Simulation summary

Mo<sub>2</sub>VTa (Cmmm) | optB86b-vdW | electronic DOS in a window of about ±0.2 eV centered on the Fermi energy: 0.779 states/eV per atom | Fermi-surface average of v<sub>F</sub>: 5.270 10⁵ m/s
Mo6IrCu (P4/mmm) | r²SCAN | electronic DOS in a window of about ±0.2 eV centered on the Fermi energy: 0.728 states/eV per atom
Zr<sub>2</sub>TaGe<sub>6</sub> (C222) | LDA | electronic DOS in a window of about ±0.2 eV centered on the Fermi energy: 0.317 states/eV per atom
AgZr<sub>2</sub>Hf (P4/mmm) | PBEsol | electronic DOS in a window of about ±0.2 eV centered on the Fermi energy: 0.781 states/eV per atom | Fermi-surface average of v<sub>F</sub>: 2.848 10⁵ m/s | Hill shear modulus: 49.26 GPa | VRH Young's modulus: 128.9 GPa | c<sub>11</sub>: 181.4 GPa | c<sub>12</sub>: 56.32 GPa
WMoTi4C4 (#6) | optB86b-vdW | electronic DOS in a window of about ±0.2 eV centered on the Fermi energy: 0.376 states/eV per atom
Al<sub>4</sub>Ba<sub>2</sub>Si<sub>3</sub>Ge (P-4m2) | PBEsol+D3 | electronic DOS in a window of about ±0.2 eV centered on the Fermi energy: 0.362 states/eV per atom
HfTa2 (P-62m) | r2SCAN+rVV10 | electronic DOS in a window of about ±0.2 eV centered on the Fermi energy: 1.348 states/eV per atom
InAu<sub>2</sub>Pd (P4/mmm) | PBEsol | electronic DOS in a window of about ±0.2 eV centered on the Fermi energy: 0.423 states/eV per atom | Fermi-surface average of v<sub>F</sub>: 7.023 10⁵ m/s | Hill shear modulus: 31.10 GPa | VRH Young's modulus: 87.50 GPa | c<sub>11</sub>: 183.4 GPa | c<sub>12</sub>: 138.6 GPa
MoAs<sub>2</sub> (C2/m) | LDA (VWN) | electronic DOS in a window of about ±0.2 eV centered on the Fermi energy: 0.373 states/eV per atom
Pb<sub>3</sub>Sn<sub>2</sub>Si<sub>3</sub> (Cmm2) | LDA | electronic DOS in a window of about ±0.2 eV centered on the Fermi energy: 0.169 states/eV per atom
TaMoN (P4/nmm) | HSE06 | electronic DOS in a window of about ±0.2 eV centered on the Fermi energy: 0.215 states/eV per atom
InPd<sub>3</sub> (Pm-3m) | HSE06 | electronic DOS in a window of about ±0.2 eV centered on the Fermi energy: 0.487 states/eV per atom | Fermi-surface average of v<sub>F</sub>: 5.233 10⁵ m/s
Zn<sub>2</sub>CaBaGe<sub>2</sub> (P-3m1) | r2SCAN+SOC | electronic DOS in a window of about ±0.2 eV centered on the Fermi energy: 0.169 states/eV per atom
Mo<sub>2</sub>Nb<sub>3</sub> (I4/mmm) | LDA | electronic DOS in a window of about ±0.2 eV centered on the Fermi energy: 0.708 states/eV per atom
Al<sub>4</sub>CuAg<sub>3</sub> (P4/mmm) | optB86b-vdW | electronic DOS in a window of about ±0.2 eV centered on the Fermi energy: 0.369 states/eV per atom
Ti2Ag (I4/mmm) | rSCAN | electronic DOS in a window of about ±0.2 eV centered on the Fermi energy: 0.612 states/eV per atom | Fermi-surface average of v<sub>F</sub>: 3.613 10⁵ m/s
Au<sub>5</sub>Y (P4/mmm) | vdW-DF | electronic DOS in a window of about ±0.2 eV centered on the Fermi energy: 0.339 states/eV per atom
NiZrTi (I4mm) | r2SCAN+rVV10 | electronic DOS in a window of about ±0.2 eV centered on the Fermi energy: 1.104 states/eV per atom | Fermi-surface average of v<sub>F</sub>: 2.426 10⁵ m/s | Drude ħω_p (rms average over x, y and z): 3.928 eV | ab-plane unscreened plasma frequency: 4.095 eV | intraband plasma energy for polarisation parallel to the c axis: 3.569 eV | bulk resistivity × MFP, directional mean: 10.80 10⁻¹⁶ Ω m²
SnCdSr (P6<sub>3</sub>mc) | r²SCAN | electronic DOS in a window of about ±0.2 eV centered on the Fermi energy: 0.060 states/eV per atom
Ni<sub>3</sub>PtGe<sub>2</sub>Si<sub>2</sub> (Amm2) | HSE06 | electronic DOS in a window of about ±0.2 eV centered on the Fermi energy: 0.212 states/eV per atom
MoPt2-type VPt2 (Immm), -1% biaxial strain in the (001) plane | PBEsol | electronic DOS in a window of about ±0.2 eV centered on the Fermi energy: 0.652 states/eV per atom | Fermi-surface average of v<sub>F</sub>: 4.843 10⁵ m/s | ΔE vs. the undeformed cell: 4.532 meV atom⁻¹ | mean biaxial stress (tension positive): -5.276 GPa
Al<sub>3</sub>AgTi<sub>2</sub> (R-3m) | LDA | electronic DOS in a window of about ±0.2 eV centered on the Fermi energy: 1.042 states/eV per atom | maximum atom-resolved spin moment: 0.000 μ_B
MnLaSi<sub>3</sub> (I4mm) | LDA | electronic DOS in a window of about ±0.2 eV centered on the Fermi energy: 0.591 states/eV per atom
CaF2-type Al<sub>2</sub>Pt, uniaxially strained by +1.2% along [111] | rVV10+SOC | electronic DOS in a window of about ±0.2 eV centered on the Fermi energy: 0.411 states/eV per atom | Fermi-surface average of v<sub>F</sub>: 9.183 10⁵ m/s | ΔE vs. the undeformed cell: 0.919 meV atom⁻¹ | uniaxial stress σ (positive in tension): 1.391 GPa